According to rev-vdW-DF2, WS2 (4 ML, layer sequence AbA BcB AbA BcB) (sites labeled bottom to top, uppercase for anions, carriers induced equally by top and bottom gates, Fermi-Dirac occupations at 300 K, frozen geometry) (remark: not checked against measurements) has a share of the carriers on layer 3 from the bottom with 1×10¹³ holes per cm² of 0.35, a share of the carriers on layer 4 from the bottom with 1×10¹³ holes per cm² of 0.12, a share of the carriers on layer 1 from the bottom with 0.3×10¹³ holes per cm² of 0.11, a share of the carriers on layer 2 from the bottom with 0.3×10¹³ holes per cm² of 0.43, a share of the carriers on layer 3 from the bottom with 0.3×10¹³ holes per cm² of 0.36 and a share of the carriers on layer 4 from the bottom with 0.3×10¹³ holes per cm² of 0.10.